DFT results

HSE06 run on ordered Mg0.75Cd0.25Te (space group #215), substitutional Sb impurity at the Te site, ordered alloy finished: distance from the Sb atom to its nearest neighbour, Mg (charge 0) = 2.80 Å, displacement of the Sb atom from the lattice site (charge 0) = 0.06 Å